Computed values

Cs3RbPd2Bi2As2 (space group Amm2, orthorhombic) by DFT (PBE) => mean distance from Rb to its 2 nearest neighbours 3.568 Å